Calculated properties

Formula; System; Theory; Remark; Minimum single-hop barrier [eV]; Saddle-point solution energy of the lowest-barrier hop vs. bulk In [eV]
interstitial In in amorphous W2N; geometry-optimized from the largest cavities, site average; RPBE on r2SCAN geometries; "the same calculation in r2SCAN missed its lab check; a learned potential made the glass; other atoms move most in some hops; the glass settled further at some sites; single hops understate the barrier to diffusion"; 2.53; 3.93